First-principles data

| Crystal | Space group | System | Functional | Remark | Result |
|---|---|---|---|---|---|
| unmodified (10-10) surface of B4-type (wurtzite) ZnO | - | reaction ZnCl2* + en(g) → ZnCl2(en)* (en = ethylenediamine) at a top Zn atom (originally bonded to 3 O), 1.34 nm² cell | r2SCAN+rVV10 | not checked against measurements; a state may be metastable | reaction energy for uptake of the ligand -2.10 eV |
| W substituting for one Si atom at a depth of 1.4 Å in Si-terminated NiSi2(111) | - | - | rev-vdW-DF2 | - | z(W) − z(top atoms of clean surface) -1.43 Å; off-center displacement of W 0.02 Å; shortest W–Ni distance 2.40 Å; shortest W–Si distance 2.62 Å; partial charge on W from Bader analysis 0.59 e; maximum displacement of the host atoms 0.16 Å |
| clean copper (111) surface | - | ordered monolayer of the alkyne C10H18 (R-C≡CH → RCC* + ½ H2, R = octyl), 4.55 molecules per nm², 1 per cell | optB88-vdW on rev-vdW-DF2 geometries | not checked against measurements; noisy by about 0.05 eV | work function of the unfunctionalized surface 5.09 eV |
| amorphous SiO2 with 4.1×10¹⁴ OH/cm² | - | reaction [C2H3O2]* + HfCp2Cl2 → Cl* + [C2H3O2]Hf(C5H5)2Cl (HfCp2Cl2 = dichlorobis(cyclopentadienyl)hafnium) at a full inhibitor layer of acetic acid (bound by AcOH + OH* → C2H3O2* + H2O; 3.4 per nm²), 1.45 nm² cell, gas at 10 Pa | transition-state theory on HSE06-D3(BJ)//r2SCAN+rVV10 | not checked against measurements; a spectator ligand has slipped on or left its metal; from a constrained structure, not a true saddle; one patch of a glass that a learned potential made; the slab has a lower form; with estimated vibrations | log10 of the net rate per site in s⁻¹ at 150 °C, for this reaction in the absence of competing ones -19.6; log10 of the net rate per site in s⁻¹ at 250 °C, for this reaction in the absence of competing ones -16.5; log10 of the net rate per site in s⁻¹ at 350 °C, for this reaction in the absence of competing ones -14.4 |
| gas-phase NH2⁺ formation via e⁻ + Ru(NH2)2 → Ru(NH2) + NH2⁺ + 2e⁻ | - | - | CCSD(T)//ωB97X-D3(BJ) | not checked against measurements; a ground state's spin is unsure | thermochemical onset at 0 K 14.35 eV |
| amorphous In-Ga-Zn oxide (In:Ga:Zn = 1:4:1) | - | O atom (neighbours Ga at 1.86 Å (which has 5 O), Ga at 1.93 Å (4 O), Ga at 1.99 Å (4 O), Zn at 2.38 Å (5 O); 2.2 Å from the defect) at an O vacancy holding one H (charge +1; as H on metal; the missing O was bonded to 3 Ga; nearest metals Ga at 1.8 Å, Ga at 2.0 Å, Ga at 2.2 Å, Ga at 3.1 Å and Zn at 3.1 Å) | DFT (r2SCAN) | not checked against measurements; a learned potential made the glass; without the cell's charged background, about 0.2 eV higher per unit of positive charge; with the core hole its sign may differ | O 1s binding energy shift without final-state effects, relative to the O average in the defect-free film 1.13 eV; initial-state contribution to the O 1s binding energy shift, referenced to the same atom with no defect present 0.77 eV |
| pristine Ru(0001) | - | reaction C2F3O2* → C2F3O* + O* at a full inhibitor layer of CF3COOH (bound by CF3COOH → C2O2F3* + ½ H2; 6.3 per nm²), 1.57 nm² cell | RPBE//r2SCAN+rVV10 | r2SCAN+rVV10 missed its lab check on layers' densities and losses; the products may lie far above their lowest places | heat of reaction at the DFT energy level (ΔE), to adsorbed products 1.17 eV |
| oxygen vacancy (V_O) in a-Ga2O3 | - | - | hybrid DFT (HSE06) | a learned potential made the glass; not checked against measurements; the RPA puts such levels lower in energy | standard deviation among sites of the thermodynamic charge transition level (+2/0) 0.39 eV; std. dev. of ε(+2/0) across sites, each charge state taken after any hop to lower energy 0.31 eV; inter-site standard deviation of the ε(+2/0) transition level, same-site charge states 0.35 eV |
| Al on In's site near the interface of amorphous Al2O3 on bixbyite In2O3(001) | - | 6.6 Å into the bixbyite In2O3 from interface 1 | HISS | one site in one model; shallow levels aren't counted | lowest-energy charge state when the Fermi level lies at the valence band edge of bixbyite In2O3 2 e; charge state of lowest formation energy with E_F at the CBM of In2O3 in the bixbyite structure 0.00 e |
| the aqueous cleavage of the Si-H bond of Si(BH3⁻)(SiH3)(OH)-H (a cluster model of silicon with boron) by HF | - | 3 further explicit waters, etchant at 1 mol/L, an alternative to the lowest path found, dissociative path | DLPNO-CCSD(T)/CBS//B3LYP-D4 plus ωB97M-V/SMD solvation | this method missed its lab check; rough, as a constrained structure stands in for a saddle | ΔG‡ at 25 °C (maximum rise in G from the reactants or any prior minimum) 125.7 kJ/mol |
| gaseous tris(dimethylamido)aluminium dimer ([Al(NMe2)3]2) | - | C atom (bonded to 3 H and N; C-N 1.48 Å; one of 4 alike), isolated molecule | RPBE ΔSCF on r2SCAN+rVV10 geometries | its lab check passed, but lacked some of these elements | C 1s binding energy (referenced to the vacuum level, calibrated to one measured line) 291.10 eV; C 1s core-level shift with respect to C bound to 4 H atoms in gaseous CH4 0.26 eV |
| decomposition of chemisorbed or physisorbed NH3 to surface-bound NH2 and H on Co/Si-terminated CoSi2(110) | - | - | harmonic transition-state theory on rev-vdW-DF2 | this method missed its lab check on barriers | log10 of the forward rate coefficient in s⁻¹ at 200 °C 3.1; log10 of the forward rate coefficient in s⁻¹ at 300 °C 4.7; log10 of the forward rate coefficient in s⁻¹ at 400 °C 5.8; log₁₀(k_−1/s⁻¹), reverse step, per site with θ = 1 for each reacting adsorbate, T = 300 °C 2.3; log10 of the probability of reaction per surface impingement from the gas at 300 °C -2.5 |
| gas-phase ion-pair formation e⁻ + PO(OMe) → P(OMe)⁺ + O⁻ + e⁻ | - | - | r2SCAN-D4//ωB97X-D3(BJ) | not checked against measurements | thermochemical onset at 0 K 13.57 eV |
| gaseous SeMe(SiMe3) | - | - | PBE0-D3(BJ) | - | Se-C bond length (central atom to ligand) 1.956 Å; Se-Si bond length (central atom to ligand) 2.287 Å; q_IAO of the central Se -0.15 e; net atomic charge of the central selenium atom by Bader partitioning -0.57 e |
| Si dangling bond with two Si and one O back bonds near the Si(001)/SiO2 interface | - | 1.2 Å into the Si from interface 1, total charge 0, reaction: Si-H + H2O → Si-OH + H2 | RPBE + transition-state theory with a kT/h prefactor | one path at one site in one model; not checked against measurements | lg(k_f/s⁻¹), ZPE-corrected, at 125 °C -4.1; lg(k_f/s⁻¹), ZPE-corrected, at 400 °C 3.1 |
| PtSi | Pnma | free-standing 0.56 nm thick (100) film, 8 atomic layers, both faces Si-terminated and cut 0.96 Å above the next Pt layer, 300 K, current along [010], by projection on atomic spheres | DFT (r2SCAN) | - | ballistic conductance projected onto layer 1 from the top (Si), normalised to the total 8.4 %; ballistic conductance projected onto layer 2 from the top (Pt), normalised to the total 17.9 %; ballistic conductance projected onto layer 3 from the top (Pt), normalised to the total 18.1 %; ballistic conductance projected onto layer 4 from the top (Si), normalised to the total 5.6 % |
| Al3Sc | Pm-3m | Cl migration by the interstitial mechanism, under 1 bar of Cl2, as if the solution stayed dilute and no compound formed | PBEsol + harmonic transition-state theory on rescaled r2SCAN geometries and vibrations | not checked against measurements | log10 permeability in atoms/(m·s) at 100 °C -29.5; log10 permeability in atoms/(m·s) at 400 °C -8.3; log10 permeability in atoms/(m·s) at 800 °C 1.6 |
| Al solute at the fcc Rh Σ5 (001) twist grain boundary | - | one solute atom per 0.72 nm² | DFT (PBEsol) | only its sign in r2SCAN was checked against measurements | change in Griffith work of interfacial separation per solute atom (Rice-Wang, negative if embrittling), solute at the energetically preferred site on either fracture surface 0.07 eV |
| amorphous HfO2 with 6.7×10¹⁴ OH/cm² | - | reaction [C4H12NSi]* + Ru(tmm)(CO)3 → [C4H12NSi]Ru(tmm)(CO)2* + CO (Ru(tmm)(CO)3 = tricarbonyl(trimethylenemethane)ruthenium) at a full inhibitor layer of bis(dimethylamino)dimethylsilane (bound by SiMe2(NMe2)2 + H* → SiC4H12N* + C2H7N; 1.7 per nm²), less one molecule per cell,, 1.19 nm² cell, gas at 10 Pa | transition-state theory on r2SCAN+rVV10 | not checked against measurements; an unconfirmed saddle; one patch of a glass that a learned potential made; with estimated vibrations | log10 of the forward prefactor in s⁻¹ at 250 °C, with the adsorbed state as the initial state 13.1; log10 of the first-order rate constant for reaction of the adsorbed species, in s⁻¹, at 250 °C -11.8 |
| single Zn atom on freestanding pristine monolayer GaSe | - | - | RPBE on r2SCAN+rVV10 geometries | the same calculation in r2SCAN+rVV10 missed its lab check | binding energy at the most stable site, relative to the free atom (positive = bound) -0.11 eV; relative energy of the permeation transition state (reference: isolated atom) 2.54 eV |
| pristine W(110) | - | MoOCl4 adsorbed on a full inhibitor layer of butanal (bound by butanal → C4H7O* + ½ H2; 4.0 per nm²), less one molecule per cell,, 1.48 nm² cell | r2SCAN+rVV10 | - | smallest separation between an Mo atom of the molecule and an O atom of an inhibitor 2.43 Å; shortest distance from the molecule's Cl to the surface's W 2.43 Å; shortest distance from the molecule's O to the surface's W 1.93 Å; vertical distance of the precursor's Mo above the undisturbed layer's highest heavy atom -1.2 Å; Bader net charge of the adsorbate -1.28 e |
| amorphous Ga-Zn oxide (Ga:Zn = 1:5) | - | H atom (neighbours Ga at 1.57 Å (which has 3 O); nearest O at 2.62 and 2.78 Å) at an O vacancy holding one H (charge 0; as H on metal; the missing O was bonded to 1 Ga and 2 Zn; nearest metals Ga at 1.6 Å, Zn at 2.1 Å, Zn at 2.9 Å, Zn at 3.1 Å and Zn at 3.5 Å) | HSE06 on r2SCAN geometries | a learned potential made the glass; this form is never the stable one in HSE06 | s-projected atomic spin population (PAW sphere) 0.004 electrons |
| reaction Mo(N(CH3)2)4(g) + 7/4 CH3OH(g) → Mo(s) + HN(CH3)2(g) + 7/4 CO(g) + 3/2 N2(g) + 6 CH4(g) | - | - | ωB97M(2) with measured sublimation enthalpies | the same calculation in ωB97M-V missed its lab check | reaction enthalpy at 298 K -4.36 eV |
| 8-formula-unit cell of α-PbO2-phase TiO2 containing 1 Ga and 1 Sb in place of Ti atoms | - | lowest arrangement found, stress-free, space group C2 | r2SCAN+rVV10 | not checked against measurements; the α-PbO2-type cell's phonons weren't tested | shortest unit-cell edge 4.538 Å; length of the intermediate cell axis 4.917 Å; longest lattice parameter 5.517 Å; V_cell/Z 30.78 Å³; maximum atomic displacement from ideal positions 0.08 Å |
| SiC (silicon carbide) | #216 | in shear on (111) along [-1-12], other stresses relaxed | DFT (r2SCAN) | - | initial shear modulus 166 GPa |
| transition structure for PtH(CH3O)Cl2(CO)2 formation from PtCl2(CO)2 and CH3OH by gas-phase oxidative addition | - | singlet path | ωB97X-D3(BJ) | - | imaginary frequency magnitude 1349 cm⁻¹; Hirshfeld charge of the first reactant fragment 0.06 e |
| BN (boron nitride) | #216 | beryllium on a boron site at a coherent twin boundary (CTB) on (111), a rotation twin, charge -1 | HSE06 on r2SCAN geometries | not checked against measurements | dopant segregation energy at the site closest to the fault plane, taken from the side of the polar fault with the lower dopant energy, negative values meaning segregation is favored -0.048 eV |
| elementary step CNH(ads) → NH(ads) + C(ads) on tetragonal MoSi2(112) with Si termination | - | - | harmonic transition-state theory on rev-vdW-DF2 | this method missed its lab check on barriers; the barrier may be too low, as DFT didn't follow the whole path | log10 of the forward rate coefficient in s⁻¹ at 200 °C 3.1; log10 of the forward rate coefficient in s⁻¹ at 300 °C 4.9; log10 of the forward rate coefficient in s⁻¹ at 400 °C 6.2 |
| NiSi(010) (clean surface, Pnma indexing, b = shortest axis) | - | surface Si atom (bonded to 4 Ni, and to Si of the adsorbate; 0.1 Å above the adsorbate-free surface's top heavy atom) beside reacted SiH(NMe2)3 (split into C6H18N3Si (on Si) and H (on Ni)), coverage 0.89 per nm² | RPBE ΔSCF on r2SCAN+rVV10 geometries | its lab check passed, but had no case like this; the thin slab distorts; the surface is metastable, as it has a lower form; other products may be lower | Si 2p3/2 core-electron binding energy (CEBE) from E_F on a scale anchored to one measured line 99.31 eV; Si 2p3/2 binding energy shift relative to the substrate peak -0.37 eV |
| wurtzite GaN with 16.7% Y on the cation sublattice | - | stress-free, one quasi-random Ga40Y8N48 cell, single domain | DFT (r2SCAN) | the same calculation in r2SCAN+rVV10 missed its lab check | piezoelectric modulus d33 7.2 pm/V; piezoelectric modulus d31 -3.2 pm/V; piezoelectric modulus d15 -4.3 pm/V; d33,f (clamped film, along c) 4.60 pm/V |
| CH2CNCH adsorbed on Al-terminated RuAl(100) | - | - | rev-vdW-DF2 | - | net atoms-in-molecules (AIM) charge of the adsorbate -1.74 e; work function change upon adsorption at one adsorbate per 1.07 nm² 0.45 eV; harmonic ν_max of the adsorbate 2993 cm⁻¹ |
| second transition state of In-P bond breaking during aqueous etching of InP with H3PO4 (modeled by the InCl2(H2O)-PH2 cluster) | - | 3 further explicit waters, etchant at 1 mol/L, a path on which the metal first binds the new group; at this point: 2 H transfers | B3LYP-D4/C-PCM | - | In–P(leaving group) distance 2.516 Å; imaginary frequency magnitude 1037 cm⁻¹ |